r2SCAN run on intermetallic Ca2MgCu3Sn4 (#115) finished: DOS at EF with SOC = 0.38 per eV per atom
r2SCAN run on Sr4RhBi (C2/c) finished: DOS at EF with SOC = 0.41 per eV per atom
r2SCAN run on intermetallic Pd14CuAu (#38) finished: DOS at EF with SOC = 1.19 per eV per atom
r2SCAN run on Ni4Sb3Te5 (#146) finished: DOS at EF with SOC = 0.52 per eV per atom
r2SCAN run on Zr2IrGa8 (P4/mmm) finished: DOS at EF with SOC = 0.35 per eV per atom
r2SCAN run on intermetallic ErAuAl (#62) finished: DOS at EF with SOC = 0.50 per eV per atom
r2SCAN run on intermetallic Hf5MoIn2 (#139) finished: DOS at EF with SOC = 0.66 per eV per atom
r2SCAN run on intermetallic Ag3Au12In (#187) finished: DOS at EF with SOC = 0.30 per eV per atom
r2SCAN+U run on TlAcMn2O6 (thallium actinium manganese oxide) (#44) finished: DOS at EF with SOC = 0.18 per eV per atom
r2SCAN run on Ni3IrGe2 (nickel iridium germanide) (#26) finished: DOS at EF with SOC = 0.29 per eV per atom
r2SCAN run on intermetallic Ba3NiSn4 (#59) finished: DOS at EF with SOC = 0.68 per eV per atom
r2SCAN run on intermetallic Zr2Pt2Zn15 (#166) finished: DOS at EF with SOC = 0.29 per eV per atom, SOC-corrected cohesive energy = 2.59 eV atom⁻¹
r2SCAN+rVV10 run on MnHf3Se8 (R-3m) finished: DOS at EF with SOC = 0.17 per eV per atom
r2SCAN run on Y2Ni4PtGe3 (yttrium nickel platinum germanide) (#115) finished: DOS at EF with SOC = 0.66 per eV per atom
r2SCAN+rVV10 run on Rb4Pu3HfTe8 (rubidium plutonium hafnium telluride) (#166) finished: DOS at EF with SOC = 0.93 per eV per atom
r2SCAN+rVV10 run on Tl2AgSn3S8 (thallium silver tin sulfide) (#160) finished: DOS at EF with SOC = 0.28 per eV per atom
r2SCAN run on YSbS (#139) finished: DOS at EF with SOC = 0.09 per eV per atom
r2SCAN run on Ni5PdSbTe2 (#107) finished: DOS at EF with SOC = 0.50 per eV per atom
r2SCAN run on intermetallic Mo2Pd3Pt2 (#12) finished: DOS at EF with SOC = 0.71 per eV per atom
r2SCAN run on SrLaPt8B2 (strontium lanthanum platinum boride) (#191) finished: DOS at EF with SOC = 0.35 per eV per atom
r2SCAN run on Hf4AlBi2 (I4/mcm) finished: DOS at EF with SOC = 0.64 per eV per atom
r2SCAN run on IrCu3Zn4 (Pmma) finished: DOS at EF with SOC = 0.33 per eV per atom, SOC-corrected cohesive energy = 3.14 eV atom⁻¹
r2SCAN+rVV10 run on intermetallic NiAuBi3 (#11) finished: DOS at EF with SOC = 0.47 per eV per atom
r2SCAN run on Y3RhIr2Zn2In (#38) finished: DOS at EF with SOC = 0.59 per eV per atom
r2SCAN run on Hf2Ir6B (hafnium iridium boride) (#225) finished: DOS at EF with SOC = 0.33 per eV per atom, SOC-corrected cohesive energy = 7.18 eV atom⁻¹
r2SCAN run on intermetallic Ni3Rh3Pt2 (#47) finished: DOS at EF with SOC = 1.06 per eV per atom, SOC-corrected cohesive energy = 5.01 eV atom⁻¹
r2SCAN+rVV10 run on Au3SbTe (#160) finished: DOS at EF with SOC = 0.04 per eV per atom
r2SCAN run on Au3SiP7 (P21/m) finished: DOS at EF with SOC = 0.02 per eV per atom
r2SCAN run on Zr4SnGeC2 (#187) finished: DOS at EF with SOC = 0.31 per eV per atom
r2SCAN run on MgAuGa3 (P21/m) finished: DOS at EF with SOC = 0.26 per eV per atom
r2SCAN+rVV10 run on ZrSnSe4 (zirconium tin selenide) (#31) finished: DOS at EF with SOC = 0.18 per eV per atom
r2SCAN run on intermetallic YHf2Co2 (#139) finished: DOS at EF with SOC = 0.60 per eV per atom, SOC-corrected cohesive energy = 5.22 eV atom⁻¹